Hf₄C₃As (space group P6₃/mmc), rich: C by r²SCAN -> surface energy of the easiest face's energetically favored termination at the upper limit of the C chemical potential 1.15 J/m², WF of the most easily formed facet in its most stable termination at the carbon-rich chemical potential limit 5.21 eV